Calculated properties

Task: estimate the r2SCAN+rVV10//rev-vdW-DF2 result for SiH<sub>2</sub>I/TaSi<sub>2</sub>(10-12) (Si termination, N(CH<sub>3</sub>)<sub>2</sub> precoverage 3.9 nm⁻²) (periodic surface cell of 1.53 square nanometres) (remark: the same calculation in rev-vdW-DF2 missed its lab check on clean surfaces; the surface itself rearranges; the layer rearranges into a higher form than its reference, and a lower one may exist; an adsorbed state may be short-lived).
Answer: E<sub>f</sub> [SiH<sub>4</sub>(g)/HI(g)/H<sub>2</sub>(g) reference] -1.29 eV and adsorption energy penalty vs. the clean surface (positive = weaker binding) 0.58 eV

Q: What does HISS give for interstitial oxygen near the interface between amorphous Al<sub>2</sub>O<sub>3</sub> and bixbyite In<sub>2</sub>O<sub>3</sub>(001) (2.7 Å into the amorphous Al2O3 from interface 2, bonded to 1 Al + 1 In + 1 O at charge +2, bonded to 2 Al + 2 In at charge -2, Fermi level at the VBM of bixbyite In2O3, against O2 molecules) (remark: one site in one model; not converged with the cell's size; its depth differs with its charge; not checked against measurements)?
A: The E<sub>form</sub>(q = +2) is -2.75 eV.

Q: What does RPBE//rev-vdW-DF2 give for SiH<sub>3</sub>SiH<sub>2</sub> on (CH<sub>3</sub>)<sub>3</sub>CN-precovered (2.4 nm⁻²) Si-terminated tetragonal MoSi<sub>2</sub>(112) (periodic surface cell of 1.65 square nanometres) (remark: the same calculation in rev-vdW-DF2 missed its lab check on clean surfaces)?
A: The formation energy relative to SiH<sub>4</sub>(g) and H<sub>2</sub>(g) is 0.63 eV.

Q: What does rev-vdW-DF2 give for CH<sub>3</sub>CHOH adsorbed on the Mo(110) surface with 2.3 preadsorbed Cp ligands per nm² (periodic surface cell of 1.75 square nanometres) (remark: this method missed its lab check on clean surfaces)?
A: The E<sub>f</sub> [CH<sub>4</sub>(g)/H<sub>2</sub>O(g)/H<sub>2</sub>(g) reference] is 1.15 eV.

Task: estimate the r2SCAN+rVV10//rev-vdW-DF2 result for a CH<sub>2</sub> adsorbate on Si-terminated CoSi<sub>2</sub>(111) bearing 2.7 Co atoms nm⁻² (periodic surface cell of 1.12 square nanometres) (remark: the same calculation in rev-vdW-DF2 missed its lab check on clean surfaces; may include the slab's own magnetism).
Answer: formation energy relative to CH<sub>4</sub>(g) and H<sub>2</sub>(g) 0.96 eV and adsorption energy penalty vs. the clean surface (positive = weaker binding) 0.20 eV

Q: What does r2SCAN+rVV10//rev-vdW-DF2 give for Ni(CH3N(CH3)CH2CHN(CH3)CH3) adsorbed on Al-terminated NiAl(100) (remark: the same calculation in rev-vdW-DF2 missed its lab check)?
A: The E<sub>f</sub> (vs. Ni(s), CH<sub>4</sub>(g), NH<sub>3</sub>(g), H<sub>2</sub>(g)) is 4.34 eV.

Q: What does optB88-vdW//rev-vdW-DF2 give for adsorbed TiO(CH<sub>3</sub>CH(CH<sub>3</sub>)O)3 on TiN(100) (N/Ti termination) (remark: the same calculation in rev-vdW-DF2 missed its lab check)?
A: The E<sub>f</sub> (vs. Ti(s), CH<sub>4</sub>(g), H<sub>2</sub>O(g), H<sub>2</sub>(g)) is -2.57 eV.

Task: estimate the RPBE//rev-vdW-DF2 result for Rh(CH2CHCH2)(CO) adsorbed on Si-terminated MnP-type RhSi(011) (axes b < a < c) precovered with 6.3 Cl per nm² (1.58 nm² cell) (remark: the same calculation in rev-vdW-DF2 missed its lab check on clean surfaces).
Answer: E<sub>f</sub> (vs. Rh(s), CH<sub>4</sub>(g), H<sub>2</sub>O(g), H<sub>2</sub>(g)) 5.59 eV

Q: What does r²SCAN give for interstitial hydrogen near the interface between HfO<sub>2</sub> and Si(001) (0.1 Å into the amorphous HfO2 from interface 2, the lower (001) face of Si against HfO2, bonded to 1 O at charge +1, bonded to 1 H at charge -1, Fermi level at the VBM of Si, against H2 molecules) (remark: one site in one model; the defect moves or rebonds away from this site; its depth differs with its charge; not checked against measurements)?
A: The E<sub>form</sub>(q = -1) is 0.97 eV.

Task: estimate the r2SCAN+rVV10//rev-vdW-DF2 result for the NH<sub>2</sub> adsorbate on a tetragonal WSi<sub>2</sub>(112) slab with Si termination and a pre-existing N adlayer of 7.2 atoms nm⁻² (periodic surface cell of 1.24 square nanometres) (remark: the same calculation in rev-vdW-DF2 missed its lab check on clean surfaces; the surface itself rearranges).
Answer: formation energy relative to NH<sub>3</sub>(g) and H<sub>2</sub>(g) -1.29 eV and adsorption energy penalty vs. the clean surface (positive = weaker binding) -0.11 eV

Q: What does r2SCAN+rVV10 give for an extra hydrogen atom in an interstitial position near the boundary between HfO<sub>2</sub> (amorphous) and WS<sub>2</sub> (monolayer) (4.3 Å into the amorphous HfO2 from interface 1, bonded to 1 Hf + 1 O at charge +1, bonded to 2 Hf at charge -1, Fermi level at the VBM of monolayer WS2, against H2 molecules) (remark: one site in one model; its depth differs with its charge; not checked against measurements)?
A: The E<sub>form</sub>(q = -1) is 2.66 eV.

Q: What does RPBE//rev-vdW-DF2 give for CH<sub>2</sub>CHCH on Al/Ir-terminated IrAl(110) with 3.9 preadsorbed Al atoms/nm² (periodic surface cell of 1.02 square nanometres) (remark: the same calculation in rev-vdW-DF2 missed its lab check on clean surfaces)?
A: The formation energy relative to CH<sub>4</sub>(g) and H<sub>2</sub>(g) is 2.56 eV and the adsorption energy penalty vs. the clean surface (positive = weaker binding) is -1.25 eV.

Q: What does optB88-vdW//rev-vdW-DF2 give for NH<sub>2</sub>NH adsorbed on Ru(0001) with a precoverage of 2.9 PF<sub>3</sub> nm⁻² (periodic surface cell of 1.02 square nanometres) (remark: the same calculation in rev-vdW-DF2 missed its lab check on clean surfaces)?
A: The formation energy relative to NH<sub>3</sub>(g) and H<sub>2</sub>(g) is -0.12 eV and the adsorption energy penalty vs. the clean surface (positive = weaker binding) is -0.20 eV.

Task: estimate the RPBE//rev-vdW-DF2 result for atomic Ni adsorbed on Ni-terminated δ-Ni2Si(100) (axes b < a < c) precovered with 1.9 PF3 per nm² (periodic surface cell of 1.05 square nanometres) (remark: the same calculation in rev-vdW-DF2 missed its lab check on clean surfaces).
Answer: formation energy with solid elemental Ni as reference -0.02 eV and adsorption energy penalty vs. the clean surface (positive = weaker binding) 0.06 eV

Q: What does optB88-vdW//rev-vdW-DF2 give for CoCl on Al/Co-terminated CoAl(110) with 6.6 preadsorbed H atoms/nm² (periodic surface cell of 0.91 square nanometres) (remark: the same calculation in rev-vdW-DF2 missed its lab check on clean surfaces)?
A: The formation energy relative to Co(s), HCl(g) and H<sub>2</sub>(g) is -0.53 eV.

Task: estimate the HISS result for a Ge vacancy near the interface of SiO2 on relaxed Si0.25Ge0.75(001) (3.3 Å into the Si0.25Ge0.75 from interface 2, at a site bonded to 3 Ge + 1 Si, Fermi level at the VBM of Si0.25Ge0.75, against Ge) (remark: one site in one model; a nearby site is lower; a lower state of another sort isn't counted; not checked against measurements).
Answer: E<sub>form</sub>(q = 0) 3.96 eV, E<sub>form</sub>(q = -1) 4.18 eV and E<sub>form</sub>(q = -2) 5.15 eV